Calculated properties

HSE06 ΔSCF run on monoclinic HfO2(001) on amorphous SiO2, O atom (bonded to 4 Hf at 2.10 to 2.24 Å; 3.1 Å from the defect's centre; 2.6 Å into the monoclinic HfO2 from the interface) at an O vacancy (charge +2; 0.8 Å into the monoclinic HfO2 from the interface) in a stack (remark: atoms' shifts narrowly missed their lab check; one small model of the interface) finished: core-level O 1s binding-energy shift (relative to the mean line inside the monoclinic HfO2 without the defect) = 0.89 eV
r2SCAN+rVV10 on r2SCAN geometries run on excess Ru atom in non-crystalline As2Se3, charge 0, mean over cells (remark: not checked against measurements; a learned potential made the glass; the guest binds to a flaw of the glass in some cells; a lower path may be missing) finished: barrier to migrate 10 Å from its lowest site = 2.59 eV
HSE06 at r2SCAN's lattice run on orthorhombic HfO2 (hafnia) in Pca2_1, complex of C replacing O and N replacing O, charge +3, at a 3-fold site of O, C1 symmetry, local vibrational mode: the 2nd highest of 2 (remark: its lab check passed, but had no case like this; the structure may be metastable in r2SCAN) finished: harmonic wavenumber = 910 cm-1
hybrid DFT (HSE06) run on nitrogen substituting for oxygen near the interface of amorphous Al2O3 on amorphous InGaZnO4, 5.2 Å into the amorphous Al2O3 from interface 2, at a site bonded to 3 Al (remark: one site in one model) finished: net spin moment (charge state +1) = 0.00 μB, length of the N atom's shortest bond, to O (charge state +1) = 1.548 Å, intrinsic atomic orbital (IAO) charge of the N atom (charge state +1) = -0.67 e
DFT (PBEsol) run on single Al atom adsorbed on Cu(111) at a biaxial strain of −1.5% (remark: not checked against measurements) finished: hopping diffusion barrier in the easiest direction = 0.046 eV
harmonic transition-state theory on rev-vdW-DF2 run on elementary step Mo(N(CH3)2)4(ads) → Mo(N(CH3)2)3(ads) + N(CH3)2(ads) on an Mo(321) surface precovered by 7.2 C per nm², 1.67 nm² cell (remark: this method missed its lab check on clean surfaces' barriers; the surface itself rearranges; an adsorbed state may be short-lived) finished: log10 of the forward rate constant in s⁻¹ (200 °C) = 11.9, log10 of the forward rate constant in s⁻¹ (300 °C) = 12.2, log10 of the forward rate constant in s⁻¹ (400 °C) = 12.3
r2SCAN+rVV10 run on HNMe2 adsorbed on fluorinated α-Al2O3(1-102), with 8.2 terminal F and 8.2 bridging F per nm², coverage 0.82 per nm², intact (remark: not checked against measurements; the surface is metastable, as it has a lower form; a bond of the surface opens) finished: adsorption energy (negative if bound) = -2.29 eV
HISS + transition-state theory with r2SCAN prefactors run on interstitial H in amorphous In-Ga-Zn-O with an In:Ga:Zn atomic ratio of 1:3:6, 154-atom sample no. 2 (remark: a learned potential made the glass; the activation energy is too high, to judge by measurements) finished: log10 of the defect's diffusivity in cm²/s (at 100 °C, Fermi level at the conduction band minimum, with trapping at charge -1) = -17.9, log10 of the defect's diffusivity in cm²/s (at 200 °C, Fermi level at the conduction band minimum, with trapping at charge -1) = -14.2
optB86b-vdW on r2SCAN geometries run on tetragonal NbAl3 (niobium trialuminide) in I4/mmm, Rh diffusion via vacancies, on Al's site, paired with a vacancy of Al (remark: not checked against measurements) finished: solute-vacancy binding energy (positive if they attract) = -0.24 eV
ωB97M-V/SMD//B3LYP-D4 run on the aqueous cleavage of the B-O bond of B(OH)F-OSi(OH)3 (a cluster model of borosilicate glass) by H3PO4, 3 further explicit waters, etchant at 1 mol/L, associative path (remark: this method missed its lab check) finished: Gibbs energy of the reactant complex relative to the separated reactants (25 °C) = 13.9 kJ/mol, Gibbs energy of the second intermediate relative to the separated reactants (adduct, 25 °C) = 22.8 kJ/mol
RPBE//rev-vdW-DF2 run on SiH3CH3 adsorbed on (111)-oriented, Ni/Si-terminated NiSi after prior adsorption of 5.2 CH3 per nm², 1.16 nm² cell (remark: the same calculation in rev-vdW-DF2 missed its lab check on clean surfaces) finished: adsorption energy (negative if bound) = 0.15 eV, change in adsorption energy from the clean surface (positive if weaker) = 0.00 eV
DFT (r2SCAN) run on amorphous Ga2O3, O atom (bonded to 3 Ga; 2.79 Å from the defect) at an O vacancy (charge +2; the missing O was bonded to 3 Ga; nearest metals Ga at 1.8 Å, Ga at 2.5 Å, Ga at 2.5 Å, Ga at 2.5 Å and Ga at 3.1 Å) (remark: not checked against measurements; a learned potential made the glass; includes a lasting rearrangement of the glass; without the cell's charged background, about 0.2 eV higher per unit of positive charge; with the core hole its sign may differ) finished: initial-state O 1s binding-energy shift (relative to its element's mean in the defect-free film) = 0.49 eV, initial-state O 1s binding-energy shift (relative to the same atom without the defect) = 0.35 eV
DFT (r2SCAN) run on Ir-site Mo at the [1-10] symmetric tilt Σ3 (112) grain boundary in CsCl-type IrAl, one solute atom per 0.88 nm² (remark: not checked against measurements) finished: Rice-Wang change in the work of separation per solute atom (negative if embrittling) (solute at its most stable site on either fracture surface) = 0.64 eV, change in the work of separation per area (solute at its most stable site on either fracture surface) = 0.12 J/m², free-surface segregation energy from a substitutional site in bulk IrAl (negative if bound) (solute at its most stable site on either fracture surface) = 0.79 eV
HISS run on wurtzite aluminum nitride, complex of Ti replacing Al and a H interstitial defect, net spin 0 μB at charge 0 and 1 μB at charge -1 (remark: this method missed its lab check) finished: transition level above valence band (0/-1) = 4.31 eV, transition level below conduction band (0/-1) = 2.31 eV
HSE06 on r2SCAN geometries run on amorphous multicomponent oxide with In, Ga and Zn cations in a mole ratio of 3:2:1, O atom (bonded to 2 In and 2 Ga; to 2 In and 1 Ga without the defect; 2.69 Å from the defect) at an O vacancy with two H 2.1 and 4.1 Å away (charge +2; as one H on metal and a hydroxyl; the missing O was bonded to 1 In and 2 Ga; the metals nearest to the vacant site are Ga at 2.4 Å, In at 2.5 Å, Ga at 2.6 Å, In at 3.2 Å and In at 3.3 Å) (remark: such values missed their lab check; a learned potential made the glass) finished: quadrupole coupling C_Q of ¹⁷O = 2.45 MHz
CCSD(T)//ωB97X-D3(BJ) run on gas-phase dissociation SbCl2(NHtBu) → SbCl2 + NHtBu (remark: not checked against measurements) finished: bond dissociation energy at 0 K = 2.76 eV